* BaGa2O4 in Ama2, neutral Ba vacancy, 42-atom cell, from the pure elements: PET-OMat-S (machine-learned potential) energy of formation 8.66 eV
* SrPd2SiAs in I4mm, V(As)^{0} defect, 25-atom simulation cell, with respect to the elemental phases: MACE-MPA-0 (machine-learned potential) energy of formation 1.75 eV
* ErPt in Pnma: HSE calculated E_gap 0.00 eV
* InMnVF6 in P312, O(i)^{0} defect, 27-site supercell: PBEsol+DMFT largest long-lived d-shell local moment in the paramagnetic state 4.911 Bohr magnetons, highest instantaneous on-site magnetic moment of the d electrons 4.920 Bohr magnetons
* ScZr2InN in P4/mmm: OFR2 density of states N(E) averaged over approximately EF ± 0.4 eV 0.668 states/eV per atom
* SrFeO6I in P312, Te(I) defect, 1 out of 6: HISS (remark: not the ground state) net spin magnetization integrated over the cell 29 Bohr magnetons, largest local spin magnetic moment μ_spin 4.238 Bohr magnetons
* VGeO4 in I4_1md: LAK largest local spin magnetic moment μ_spin 1.020 Bohr magnetons
* SrGe2P2 in R-3m, atomically thin sheet, 1 layer thick: HSE (remark: doubtful: it includes the strain energy of another functional's geometry) formation energy -0.36 eV/atom
* Ta3W2Mo in Cmmm, neutral W vacancy (site 3 of 3), 36-atom cell: r²SCAN average displacement of first-nearest-neighbor atoms away from the defect site -0.056 Å, largest atomic shift in the host crystal 0.060 Å
* Sc3Pd2Zn7 in C2/m, V(Sc)^{0} defect (15-fold site), 36-atom simulation cell, with respect to the elemental phases: SOGGA (remark: doubtful: it includes the strain energy of another functional's geometry) energy of formation 1.94 eV
* Nb4AgAu3In4 in Imm2: PET-OMat-S (machine-learned potential) B0 111 GPa
* TiNi2Al5, (100)-oriented slab, thickness ≈ 8 Å, indices referred to the ordered cell, Pt substituted for the outermost Al: HSE workfunction 4.71 eV
* (110)-oriented ordered InP0.5Sb0.5 surface in Amm2, film 9.1 angstroms in thickness: MACE-MPA-0 (machine-learned potential) (remark: doubtful) specific surface energy 0.21 J/m^2
* VB2F8 in C2/m: HSE06+D3(BJ) calculated largest energy gap near the Fermi level 5.125 eV, calculated energy of the lowest unoccupied state relative to the highest occupied state 5.125 eV, largest local spin magnetic moment μ_spin 2.466 Bohr magnetons
* Ti3Te5 in P-1, V(Te)^{0} defect (site 3 of 5), 32-atom supercell, Te-rich conditions: HSE (remark: doubtful: it includes the strain energy of another functional's geometry) energy of formation 2.94 eV
* KRhS2 in C2/m: GGA-PBEsol second-order elastic constant C44 31.47 GPa, Poisson's ratio (Voigt–Reuss–Hill average) 0.278, polycrystalline longitudinal sound velocity 5.310 km/s, transverse acoustic velocity vT in polycrystalline form 2.944 km/s, ΘD (elastic) 361.3 K
* (100)-oriented BaAg3Sn surface in I4mm, film 5.0 angstroms in thickness: HSE density of states N(E) averaged over approximately EF ± 0.2 eV 0.435 states/eV per atom
* (010)-oriented In2TeMoO8 surface in Cmmm, film 6.9 angstroms in thickness: HSE ionization potential 6.18 eV
* ordered TaW0.5Mo0.5 in F-43m, V(W)^{0} defect, 32-site supercell: HSEsol density of states N(E) averaged over approximately EF ± 0.4 eV 0.683 states/eV per atom
* (010)-oriented ZrCoGe surface in Pnma, film 5.8 angstroms in thickness: HSE calculated E_gap 0.00 eV
* (100)-oriented CaTi2Ga4 surface in I4/mmm, film 3.4 angstroms in thickness: HSE workfunction 4.47 eV
* alpha-GeSe in Pnma, Nb substituting for Ge, 25% Nb: r²SCAN (remark: doubtful: a missing or small moment may come from starting with too little spin, or none) calculated energy of the lowest unoccupied state relative to the highest occupied state 0.000 eV
* Pt2CoNi4Al7 in Pm: SevenNet-l3i5 (machine-learned potential) (remark: doubtful: it relaxed to a cell whose proportions differ from the given one's by over 8%) VRH shear modulus G 33.58 GPa, polycrystalline Young's modulus (Hill) 94.18 GPa, Γ-point frequency of the computational cell's topmost phonon branch 387.2 cm⁻¹, energy relative to the composition-weighted average of Pt2Ni5Al7 and Pt2Co5Al7 in their P2/m forms -4.274 meV atom⁻¹, Poisson's ratio (Voigt–Reuss–Hill average) 0.402, polycrystalline longitudinal sound velocity 5.048 km/s
* cubic Pt3Al, Na(Al) defect, 1 out of 8: r2SCAN+D3(BJ) substitutional energy 2.33 eV
* La2PdAs2 in P6_3/mmc, Ni(Pd) defect, 1 out of 6: MACE-MPA-0 (machine-learned potential) substitutional energy 0.57 eV
* ordered Hf1.5Zr0.5Rh in P4/mmm, V(Hf)^{0} defect (13-fold site), 24-site supercell: r²SCAN average displacement of first-nearest-neighbor atoms away from the defect site 0.008 Å, largest atomic shift in the host crystal 0.228 Å
* D019 Co3Pt in P6_3/mmc, C(i)^{0} defect, 24-site supercell: r²SCAN density of states N(E) averaged over approximately EF ± 0.4 eV 0.723 states/eV per atom, spin polarization near the Fermi level -62.59 %, net spin magnetization integrated over the cell 34.35 Bohr magnetons, largest local spin magnetic moment μ_spin 1.992 Bohr magnetons
* RbScGeBr6 in P312: r²SCAN (remark: doubtful) mh* (harmonic average over directions) 6.078 m_e
* (101)-oriented CuSn4 surface in P4/nbm, film 4.3 angstroms in thickness: HSE workfunction 4.41 eV
* H8CdC4N6S4 in P-1, V(C)^{0} defect (2-fold site), 46-atom simulation cell, with respect to the elemental phases: SCAN+rVV10 (remark: doubtful: it includes the strain energy of another functional's geometry) energy of formation 1.68 eV
* In3Te4 in R-3m, Au(In) defect (site 2 of 2), 1 out of 12: HISS (remark: doubtful) density of states N(E) averaged over approximately EF ± 0.4 eV 0.233 states/eV per atom
* CoNi5Zn6 in Cmmm: PET-OMat-S (machine-learned potential) B0 149 GPa